Calculated properties

InScN2 (P3m1); WC (remark: doubtful: it includes the strain energy of another functional's geometry); energy per atom referenced to the P-3m1-ordered phase with 50% unlike pairs: 16.59 meV/atom